r²SCAN run on Cu4Zr2Te5S [Cm] finished: formation energy referenced to the C2/m phases of Cu2ZrTe3 and Cu2ZrS3 = -2.035 meV atom⁻¹